{"compound": "LaCo2Ga2", "space_group": "I4/mmm", "method": "LDA", "density of states within about 0.2 eV of the Fermi energy [states/eV per atom]": 0.553}
{"compound": "Mo2VC2", "space_group": "R-3m", "method": "MS1", "density of states within about 0.2 eV of the Fermi energy [states/eV per atom]": 0.507}
{"compound": "Ag₂CuZn", "space_group": "P4mm", "method": "r2SCAN+rVV10", "density of states within about 0.2 eV of the Fermi energy [states/eV per atom]": 0.262, "Fermi-surface average of v_F [10⁵ m/s]": 11.81, "polycrystalline shear modulus in the Voigt-Reuss-Hill approximation [GPa]": 33.75, "polycrystalline Young's modulus (Hill) [GPa]": 92.84, "stiffness matrix element C11 [GPa]": 158.8, "stiffness matrix element C12 [GPa]": 97.54}
{"compound": "AlB2-type magnesium diboride", "space_group": "P6/mmm", "system": "uniaxial [11-20] strain of -1.5%", "method": "LDA", "density of states within about 0.2 eV of the Fermi energy [states/eV per atom]": 0.228, "Fermi-surface average of v_F [10⁵ m/s]": 8.471, "elastic strain energy [meV atom⁻¹]": 2.728, "uniaxial stress (tension positive) [GPa]": -6.424}
{"compound": "TaWSe₃S", "space_group": "Pm", "system": "-0.75% isotropic strain within the (001) plane", "method": "r²SCAN", "density of states within about 0.2 eV of the Fermi energy [states/eV per atom]": 0.474}
{"compound": "TaRhNi₄", "space_group": "F-43m", "system": "+1.5% isotropic strain within the (001) plane", "method": "SCAN+rVV10", "density of states within about 0.2 eV of the Fermi energy [states/eV per atom]": 1.046}
{"compound": "TaPdSi", "space_group": "P-62m", "system": "on the lattice of ZrPdSi", "method": "r²SCAN", "density of states within about 0.2 eV of the Fermi energy [states/eV per atom]": 0.820}
{"compound": "Sr₂IrCuN₂", "space_group": "Pmmm", "system": "lattice fixed to that of Ca₂IrCuN₂", "method": "GGA-PBEsol", "density of states within about 0.2 eV of the Fermi energy [states/eV per atom]": 0.334}
{"compound": "Sc₂RuPd", "space_group": "P4/mmm", "method": "rMS-RPBEl", "density of states within about 0.2 eV of the Fermi energy [states/eV per atom]": 0.290, "Fermi-surface average of v_F [10⁵ m/s]": 5.151}
{"compound": "ZrNbSiC", "space_group": "P-6m2", "method": "HISS", "density of states within about 0.2 eV of the Fermi energy [states/eV per atom]": 0.390}
{"compound": "Ta₄GaC₂As", "space_group": "P-6m2", "system": "lattice fixed to that of Ta₄SnC₂As", "method": "r²SCAN", "density of states within about 0.2 eV of the Fermi energy [states/eV per atom]": 0.310}
{"compound": "HfW₅Ga₂", "space_group": "P-4m2", "method": "LDA", "remark": "doubtful", "density of states within about 0.2 eV of the Fermi energy [states/eV per atom]": 0.440}
{"compound": "HfMoSn", "space_group": "I4/mmm", "system": "lattice fixed to that of HfNbSn", "method": "rev-vdW-DF2", "density of states within about 0.2 eV of the Fermi energy [states/eV per atom]": 0.775}
{"compound": "BaMoN2", "space_group": "P4/nmm", "method": "SCAN", "density of states within about 0.2 eV of the Fermi energy [states/eV per atom]": 0.936}
{"compound": "Mo₂WB₆", "space_group": "R-3m", "method": "LDA (VWN)", "density of states within about 0.2 eV of the Fermi energy [states/eV per atom]": 0.354}
{"compound": "trigonal barium disilicide", "space_group": "P-3m1", "system": "+0.75% isotropic strain within the (0001) plane", "method": "WC", "density of states within about 0.2 eV of the Fermi energy [states/eV per atom]": 0.340, "Fermi-surface average of v_F [10⁵ m/s]": 5.628}
{"compound": "W₄V₂CN", "space_group": "P-3m1", "method": "GGA-PBEsol", "density of states within about 0.2 eV of the Fermi energy [states/eV per atom]": 0.750}
{"compound": "MoPd₆Zn", "space_group": "P4/mmm", "method": "LDA", "density of states within about 0.2 eV of the Fermi energy [states/eV per atom]": 0.576}
{"compound": "Sc₆Al₂BO", "space_group": "Fm-3m", "method": "GGA-PBEsol", "density of states within about 0.2 eV of the Fermi energy [states/eV per atom]": 0.345, "polycrystalline shear modulus in the Voigt-Reuss-Hill approximation [GPa]": 76.57, "polycrystalline Young's modulus (Hill) [GPa]": 182.2, "stiffness matrix element C11 [GPa]": 207.6, "stiffness matrix element C12 [GPa]": 42.88, "stiffness matrix element C44 [GPa]": 72.94}
{"compound": "La₄AsPI₄", "space_group": "C2/m", "method": "vdW-DF3-opt1", "density of states within about 0.2 eV of the Fermi energy [states/eV per atom]": 0.348}
{"compound": "Mg₂LaAs₂", "space_group": "P-3m1", "method": "r²SCAN", "density of states within about 0.2 eV of the Fermi energy [states/eV per atom]": 0.359, "polycrystalline shear modulus in the Voigt-Reuss-Hill approximation [GPa]": 41.78, "polycrystalline Young's modulus (Hill) [GPa]": 103.7, "stiffness matrix element C11 [GPa]": 116.7, "stiffness matrix element C12 [GPa]": 41.45, "stiffness matrix element C13 [GPa]": 42.99}
{"compound": "MAX-phase Ta₂GaC", "system": "-1.2% isotropic strain within the (0001) plane", "method": "GGA-PBEsol", "density of states within about 0.2 eV of the Fermi energy [states/eV per atom]": 0.365, "elastic strain energy [meV atom⁻¹]": 3.914, "⟨σ_∥⟩ (tension positive) [GPa]": -3.963}
{"compound": "WTiSiC3", "space_group": "P3m1", "method": "HSE", "density of states within about 0.2 eV of the Fermi energy [states/eV per atom]": 0.285}
{"compound": "1T-PtSe2", "space_group": "P-3m1", "system": "+0.75% shear strain between [11-20] and [0001]", "method": "LDA (VWN)+SOC", "density of states within about 0.2 eV of the Fermi energy [states/eV per atom]": 0.245, "Fermi-surface average of v_F [10⁵ m/s]": 3.659}